Calculations on Cd2SnO4 (Pbam) with HSE06 hybrid DFT yield a computed widest band gap in the vicinity of the Fermi level of 2.086 eV and a computed ε(lowest unoccupied) − ε(highest occupied) of 2.086 eV.

With B3LYP, we obtain for a neutral K vacancy in K2BaMnV2O8 (P-3m1) (28-atom cell) a computed widest band gap in the vicinity of the Fermi level of 2.446 eV, a computed ε(lowest unoccupied) − ε(highest occupied) of 2.446 eV, a total magnetization of the cell of 9 μ_B and a max. atomic spin moment ms of 4.343 μ_B.